Simulation summary

Zn3WN4 [I-42m] by PBEsol+U (remark: doubtful) => hole eff. mass (directional harmonic avg.) 1.799 mₑ
PbMgCd2Zn2Se6 [Cm] by HISS (remark: doubtful) => hole eff. mass (directional harmonic avg.) 1.445 mₑ
rubidium potassium mercury telluride RbKHgTe [F-43m] by DFT-PBEsol => hole eff. mass (directional harmonic avg.) 0.550 mₑ, modulus of rigidity (Hill average) 9.60 GPa, Young's modulus E in the Hill approximation 24.13 GPa, elastic constant C11 25.39 GPa, elastic constant C12 12.14 GPa
BaSrB2O5 [P1] by SG4 (remark: doubtful) => hole eff. mass (directional harmonic avg.) 3.949 mₑ
Ga4Si3GeTe4 [Cm] by r2SCAN+rVV10 => hole eff. mass (directional harmonic avg.) 0.233 mₑ, maximum zone-centre vibrational frequency of the computational cell 448.2 1/cm, formation energy referenced to the R-3m phases of GaGeTe and GaSiTe 0.634 meV per atom
yttrium scandium gallium nitride YSc3Ga2N6 [P2/m] by DFT-PBEsol => hole eff. mass (directional harmonic avg.) 0.293 mₑ, modulus of rigidity (Hill average) 116.5 GPa, Young's modulus E in the Hill approximation 290.4 GPa, polycrystalline Poisson's ratio ν (Hill average) 0.246, longitudinal wave velocity of the polycrystalline aggregate 7.927 km/s
Pb2Sb2O4BrCl [Amm2] by DFT (LDA) => hole eff. mass (directional harmonic avg.) 0.845 mₑ, modulus of rigidity (Hill average) 30.85 GPa, Young's modulus E in the Hill approximation 79.51 GPa, maximum zone-centre vibrational frequency of the computational cell 546.8 1/cm, formation energy referenced to the Cmcm phases of PbSbO2Br and PbSbO2Cl 2.841 meV per atom, polycrystalline Poisson's ratio ν (Hill average) 0.289
N2Se3O [Cc] by r2SCAN+rVV10 => hole eff. mass (directional harmonic avg.) 2.773 mₑ
cesium rubidium gold phosphide Cs3RbAu2P2 [Pm] by OFR2 => hole eff. mass (directional harmonic avg.) 1.043 mₑ
Sn3Si5 [P-43m] by DFT (r2SCAN) => hole eff. mass (directional harmonic avg.) 0.160 mₑ
YLuTaAsO8 [I-4m2] by LDA+U => hole eff. mass (directional harmonic avg.) 5.080 mₑ
BaCaSe2O6 [R-3] by DFT-PBEsol => hole eff. mass (directional harmonic avg.) 3.145 mₑ, modulus of rigidity (Hill average) 23.68 GPa, Young's modulus E in the Hill approximation 62.00 GPa, elastic constant C11 114.1 GPa, elastic constant C12 47.42 GPa
calcium tin selenide CaSnSe2 [R-3m] by DFT (LDA) => hole eff. mass (directional harmonic avg.) 0.220 mₑ, modulus of rigidity (Hill average) 31.97 GPa, Young's modulus E in the Hill approximation 80.92 GPa, elastic constant C11 94.51 GPa, elastic constant C12 29.40 GPa
ZnAlPSe [R3m] by DFT (r2SCAN) => hole eff. mass (directional harmonic avg.) 0.334 mₑ
sodium silver thorium sulfide Na2Ag2ThS4 [C2/m] by rev-vdW-DF2 => hole eff. mass (directional harmonic avg.) 0.774 mₑ
KHBr2 [C2/c] by r2SCAN+D3(BJ)-ATM => hole eff. mass (directional harmonic avg.) 1.269 mₑ